Simulation summary

According to DFT (r2SCAN), the (211) surface of LiNi₃Ga₄ (space group Im3̄m, #229) (NM calculation) has a WF of 3.96 eV.
According to r2SCAN+rVV10, Ba₂GeAs₂ (space group P2₁/c, #14) has a particle elongation (Gibbs–Wulff construction) of 1.02, an equilibrium crystal shape (ECS) flatness of 1.083, a Wulff area fraction of the main facet family of 21 %, an average surface energy of the equilibrium crystal shape of 0.65 J m⁻², a formation energy of a 5 nm nanoparticle of -0.951 eV atom⁻¹ and a sphericity Ψ of the equilibrium particle shape of 0.94.
At the DFT (r2SCAN) level, Ca3SbBO3 (space group P63/mmc) shows an atomic volume of 18.2 Å3/atom.
According to hybrid DFT (HSE06), TmPaO₄ (space group P4/mmm, #123) (remark: 4f levels left out) has a calculated lowest direct bandgap of 4.39 eV.
At the DFT (r2SCAN) level, kappa-phase Hf₉W₄Ni shows an atomic volume of 19.7 Å3/atom.
According to DFT (r2SCAN), LuNiSi2 (space group Cmcm) has a shear modulus G of 69 GPa and an elastic modulus (E) of 178 GPa.
At the DFT (r2SCAN) level, the (301) surface of WMo8 (space group I4/mmm) shows a surface energy per unit area of 3.07 J m⁻².
At the r2SCAN+U level, Na2Mn(SO4)2 (space group C2/c) shows a maximum atomic magnetic moment μ_max of 4.28 Bohr magnetons, a saturation magnetic polarisation J_s of 0.00 T and an energy of the lowest non-ferromagnetic order relative to the ferromagnetic state of -3 meV per magnetic atom.
At the B3LYP level, Mg₇Zn₁₆PbAs₁₆ (space group C2/m, #12) shows a ΔE_f of -0.39 eV atom⁻¹.
At the hybrid DFT (HSE06) level, ErNbN₂ (space group Pnma, #62) (remark: 4f levels left out) shows a calculated E_g of 0.00 eV.
At the DFT (r2SCAN) level, the (0001) surface of Gd15Cu16ScO48 (space group R3) (remark: may be polar) shows a surface energy per unit area of 1.44 J m⁻².
According to DFT (r2SCAN), the (112̄6) surface of ScInF₆ (space group R3̄, #148) has a surface energy per unit area of 0.79 J m⁻².
At the DFT (r2SCAN) level, the (010) surface of PrCoC2 (space group Cc) (remark: on (010), with the saddle 0.38 eV below the gas) shows an E_a(NH₃(g) dissociative adsorption, r2SCAN) of 0.00 eV.
According to DFT (r2SCAN), the (101) surface of Tl₇S₅ (space group C2/m, #12) has a surface energy per unit area of 0.10 J m⁻².
According to DFT (r2SCAN), Zr₃SnO₈ (space group P1̄, #2) has an ε_elec from r2SCAN of 4.71.
According to DFT (r2SCAN), CdZn₇S₈ (space group F4̄3m, #216) has an ε_elec from r2SCAN of 5.45.
According to DFT (r2SCAN), Sr₂CuO₄ (space group I4/mmm, #139) has a ΔE_f of -2.02 eV atom⁻¹.
At the DFT (r2SCAN) level, LaRuGeH (space group P4/nmm) shows a net magnetization of 0.00 μ_B/atom.
At the r2SCAN+U level, Ti2TaO6 (space group C2/m) shows a ΔE_f of -3.21 eV atom⁻¹.
At the hybrid DFT (HSE06) level, AgCuHgSnSe₄ (space group I4̄, #82) shows a calculated lowest direct bandgap of 0.27 eV and a calculated electronic band gap E_g with SOC included of 0.17 eV.
At the r2SCAN+rVV10 level, the (101̄) surface of Sr₃Ga₂As₄ (space group C2/c, #15) shows an ionisation energy of 3.86 eV.
At the DFT (r2SCAN) level, Pd14AgSb (space group I4/mmm) shows an atomic volume of 15.3 Å3/atom.
According to HSE06 (on a learned potential's structures, which DFT didn't relax again where its forces were small, with any size correction from that potential's own relaxations, and in HSE06's lattice), TiGeO₄ (space group Cmmm, #65) (remark: here with no correction for the supercell's size) has a copper interstitial migration energy along the most favorable pathway (HSE06) of 0.209 eV.
According to HSEsol, Ca₇TiSn₄Se₁₆ (space group C2/m, #12) has an atomic volume of 26.9 Å3/atom.
At the r2SCAN+rVV10 level, Ba2ZnAs2 (space group Ibam) shows a shear modulus G of 22 GPa and an elastic modulus (E) of 57 GPa.
According to DFT (r2SCAN), the (011) surface of Ga₂V₃O₈ (space group Cmce, #64) has a surface energy per unit area of 1.09 J m⁻².
At the DFT (r2SCAN) level, K₂ZrTe₃ (space group P2₁/m, #11) shows a calculated density of 4.31 g/cc, an energy above the lowest-energy combination of other phases of -23 meV per atom and a cohesive energy E_c of 3.59 eV atom⁻¹.
At the r2SCAN+rVV10 level, Bi₃SeBr₇ (space group P3m1, #156) shows a net magnetization of 0.00 μ_B/atom.
At the DFT (r2SCAN) level, Ac₂TlGe₂ (space group P4/mbm, #127) shows a calculated density of 8.90 g/cc, an energy above the lowest-energy combination of other phases of -47 meV per atom, a cohesive energy E_c of 4.13 eV atom⁻¹ and an electronic DOS g(E_F) of 0.44 per eV per atom.
At the r2SCAN+rVV10 level, Mg₂HgZn₂Se₅ (space group I4̄m2, #119) shows a B_0 of 57 GPa.
At the DFT (r2SCAN) level, the (113̄) surface of lanthanum nickel manganite (space group P2₁/c, #14) shows a surface energy per unit area of 1.35 J m⁻².
According to r2SCAN+rVV10, sodalite-type Cd₄Al₆O₁₂Te has a ΔE_f of -2.58 eV atom⁻¹.